Simulation summary

Au on Si's site near the interface of SiO2 on Si0.75Ge0.25(001) strained to Si, 3.6 Å from interface 1 on the Si₀.₇₅Ge₀.₂₅ side | TASK (remark: one site in one model) | energy of the 0/-1 transition level relative to the valence-band edge of Si₀.₇₅Ge₀.₂₅ 0.01 eV